Computed values

| compound | space group | method | E_form [eV/atom] |
|---|---|---|---|
| SnCa4As | I4mm, #107 | r²SCAN | -0.83 |
| SnSi5C6 | P3m1, #156 | GGA-PBEsol | 0.00 |